Computed values

PET-OMat-S (machine-learned potential) predicts that TiMnCo6 (No. 123) has a V/N of 10.8 A^3/atom. DFT (PBEsol) predicts that PdCu3Au (No. 8) (at a pressure of 12 GPa) has a V/N of 12.5 A^3/atom. MACE-MPA-0 (machine-learned potential) gives CoRuP2 (No. 11) (+0.5% [010] uniaxial strain) a V/N of 12.7 A^3/atom. hybrid DFT (HSE06) predicts that Zr4TiCrN6 (C2/m) has a V/N of 11.4 A^3/atom. DFT (PBEsol) predicts that Ta7Cu6 (R-3m) has a V/N of 14.7 A^3/atom. DFT (r2SCAN) gives SrTiNiAs2 (No. 119) a V/N of 20.3 A^3/atom. MS2 predicts that TaCuGa2 (No. 123) has a V/N of 14.3 A^3/atom. DFT (r2SCAN) gives NiGa4 (No. 152) a V/N of 16.0 A^3/atom.